{"formula": "tetragonal CuAlSiSe₄", "sg": "I4̄, No. 82", "xc": "r²SCAN", "remark": "signs depend on the cell's orientation", "clamped-ion electro-optic coefficient r41 [pm/V]": 1.63, "clamped-ion electro-optic coefficient r63 [pm/V]": 1.68, "clamped-ion electro-optic coefficient r51 [pm/V]": -1.52, "clamped-ion electro-optic coefficient r13 [pm/V]": -1.57}
{"formula": "trigonal BaPdTeO₆", "sg": "P312, No. 149", "xc": "r²SCAN", "remark": "signs depend on the cell's orientation", "clamped-ion electro-optic coefficient r22 [pm/V]": -1.75, "clamped-ion electro-optic coefficient r41 [pm/V]": 0.00}
{"formula": "hexagonal Sr₃Ca₃As₄P₂", "sg": "P6̄2m, No. 189", "xc": "r²SCAN and r²SCAN+rVV10", "remark": "signs depend on the cell's orientation", "clamped-ion electro-optic coefficient r11 [pm/V]": -0.48}
{"formula": "monoclinic P₂Se₂O₉", "sg": "Cc, No. 9", "xc": "r²SCAN", "remark": "signs depend on the cell's orientation", "clamped-ion electro-optic coefficient r51 [pm/V]": 0.21, "clamped-ion electro-optic coefficient r11 [pm/V]": -0.59, "clamped-ion electro-optic coefficient r33 [pm/V]": 1.37, "clamped-ion electro-optic coefficient r31 [pm/V]": -0.42, "clamped-ion electro-optic coefficient r13 [pm/V]": 0.19, "clamped-ion electro-optic coefficient r62 [pm/V]": -0.65}
{"formula": "monoclinic C₅H₄MgN₂O₅", "sg": "P2₁, No. 4", "xc": "r²SCAN and r²SCAN+rVV10", "remark": "signs depend on the cell's orientation", "clamped-ion electro-optic coefficient r63 [pm/V]": -0.60, "clamped-ion electro-optic coefficient r52 [pm/V]": -0.50, "clamped-ion electro-optic coefficient r41 [pm/V]": -0.70, "clamped-ion electro-optic coefficient r22 [pm/V]": 0.44, "clamped-ion electro-optic coefficient r43 [pm/V]": 0.71, "clamped-ion electro-optic coefficient r32 [pm/V]": 0.56}
{"formula": "tetragonal ZnGa₂GeN₄", "sg": "I4̄2m, No. 121", "xc": "r²SCAN", "remark": "signs depend on the cell's orientation", "clamped-ion electro-optic coefficient r63 [pm/V]": 0.67, "clamped-ion electro-optic coefficient r41 [pm/V]": 0.67}
{"formula": "orthorhombic barium indium oxide", "xc": "r²SCAN", "remark": "signs depend on the cell's orientation", "clamped-ion electro-optic coefficient r33 [pm/V]": 0.18, "clamped-ion electro-optic coefficient r13 [pm/V]": 0.44, "clamped-ion electro-optic coefficient r51 [pm/V]": 0.48, "clamped-ion electro-optic coefficient r23 [pm/V]": 0.11, "clamped-ion electro-optic coefficient r42 [pm/V]": 0.12}
{"formula": "orthorhombic tungsten dioxydifluoride (WO₂F₂)", "sg": "Pmc2₁, No. 26", "xc": "r²SCAN and r²SCAN+rVV10", "remark": "signs depend on the cell's orientation", "clamped-ion electro-optic coefficient r33 [pm/V]": 5.38, "clamped-ion electro-optic coefficient r13 [pm/V]": 0.51, "clamped-ion electro-optic coefficient r23 [pm/V]": -0.09, "clamped-ion electro-optic coefficient r42 [pm/V]": -0.09, "clamped-ion electro-optic coefficient r51 [pm/V]": 0.32}